Simulation summary

Li2MnN2 (lithium manganese nitride) (Ibam) by r2SCAN meta-GGA → total magnetic moment per atom 0.00 Bohr magnetons per atom
Y4NiMn3O12 (yttrium nickel manganese oxide) (P-1) by r2SCAN+U → total magnetic moment per atom 0.65 Bohr magnetons per atom
quadruple perovskite SrCu3Ru4O12 by r2SCAN meta-GGA → total magnetic moment per atom 0.25 Bohr magnetons per atom
Na2Zn3F8 (C2/m) by r2SCAN meta-GGA → total magnetic moment per atom 0.00 Bohr magnetons per atom
Ca4AuCd3 intermetallic (Pmm2) by r2SCAN meta-GGA → total magnetic moment per atom 0.00 Bohr magnetons per atom
Ho6WO12 (R-3) by r2SCAN meta-GGA (remark: 4f moments left out) → total magnetic moment per atom 0.00 Bohr magnetons per atom
SrZnSe2 (strontium zinc selenide) (I-42d) by r2SCAN+rVV10 → total magnetic moment per atom 0.00 Bohr magnetons per atom
TlBeAsO4 (Pna21) by r2SCAN meta-GGA → total magnetic moment per atom 0.00 Bohr magnetons per atom